compound & space group & theory & remark & enthalpy of formation [eV per atom] \\
\hline
trigonal Hf$_{3}$Zr$_{3}$C$_{4}$ & P3m1, trigonal & DFT (PBEsol) & - & -0.8 \\
orthorhombic Pd$_{3}$AlPb$_{2}$Cl$_{2}$ & Imm2, orthorhombic & PET-OMat-S (machine-learned potential) & doubtful: it includes the strain energy of another functional's geometry & -0.4 \\
trigonal NbW$_{3}$S$_{6}$Se$_{2}$ & P3m1, trigonal & r²SCAN+D3(BJ)-ATM & doubtful: it includes the strain energy of another functional's geometry & -1.0 \\
monoclinic Mo$_{3}$GeSi$_{5}$ & Cm, monoclinic & TPSS & doubtful: it includes the strain energy of another functional's geometry & -0.5 \\
rhombohedral Be$_{3}$MgS$_{2}$Te$_{2}$ & R3m, rhombohedral & MACE-MPA-0 (machine-learned potential) & - & -0.7 \\
monoclinic CdHg$_{2}$S$_{3}$ & Cm, monoclinic & PET-OMAD-S (machine-learned potential) & - & -0.3 \\
orthorhombic ZrMoSi$_{2}$ & Pmm2, orthorhombic & DFT-LDA & - & -0.4 \\
rhombohedral In$_{6}$AlP$_{5}$As$_{2}$ & R3m, rhombohedral & PET-OMat-S (machine-learned potential) & - & -0.3 \\
rhombohedral Nb$_{5}$Al$_{2}$C$_{3}$ & R$\bar{3}$m, rhombohedral & PET-OMAD-S (machine-learned potential) & - & -0.6 \\
hexagonal Zr$_{3}$RuN$_{4}$ & P$\bar{6}$m2, hexagonal & RPBE & doubtful: it includes the strain energy of another functional's geometry & -1.0 \\
rhombohedral YAl$_{3}$O$_{6}$ & R3, rhombohedral & DFT (PBE) & doubtful: it includes the strain energy of another functional's geometry & -3.0 \\
rhombohedral LaBiFe$_{2}$O$_{6}$ & R32, rhombohedral & DFT (PBEsol) & - & -1.8 \\